compound  symmetry  theory  magnetic moment [μB/atom]
triclinic KAg₇Cd₄Si₄S₁₆  P1, triclinic  r2SCANh  0.00